Calculated properties

gaseous VCl3(NHtBu)⁻ (triplet, anion of: (tert-butylamido)trichlorovanadium) was studied in ωB97X-D3(BJ), where its maximum Hirshfeld spin population on a single Cl atom equals 0.07 and its Hirshfeld spin population of the NHtBu ligand equals 0.02.
Within ωB97X-D3(BJ), gaseous NbCl4(OSiMe3)⁺ (doublet, cation of: tetrachloro(trimethylsiloxo)niobium) is found to have a maximum Hirshfeld spin population on a single Cl atom of 0.50 and a Hirshfeld spin on OTMS of 0.00.
Within ωB97X-D3(BJ), gaseous TaCl4(NiPr2)⁻ (doublet, anion of: tetrachloro(diisopropylamido)tantalum) is found to have a maximum Hirshfeld spin population on a single Cl atom of 0.06 and a summed Hirshfeld spin population over the diisopropylamido ligand atoms of 0.01.
gaseous MoCl5(hmds)⁻ (doublet, anion of: (bis(trimethylsilyl)amido)pentachloromolybdenum) was studied in ωB97X-D3(BJ), where its maximum Hirshfeld spin population on a single Cl atom equals 0.05 and its Hirshfeld spin population on the bis(trimethylsilyl)amido ligand equals -0.05.
Within ωB97X-D3(BJ), gaseous WCl5(NMe3) (name: pentachloro(trimethylamine)tungsten) is found to have a maximum Hirshfeld spin population on a single Cl atom of 0.08 and a Hirshfeld spin population of the NMe3 ligand of 0.01.